## Sb₂S₂Se (No. 166)
r2SCAN+D3(BJ) results
volume: 25.2 Å³ per atom

## ordered CdS₀.₂Se₀.₈ (No. 160)
optB88-vdW results
volume: 28.8 Å³ per atom

## ordered Hg₀.₂₅Cd₀.₇₅O (No. 47), +3% axial strain in the [010] direction
optB88-vdW results
volume: 14.0 Å³ per atom

## ordered Mg₀.₅Cd₀.₅O (No. 160), at 4 gigapascals
r2SCAN meta-GGA results
volume: 13.5 Å³ per atom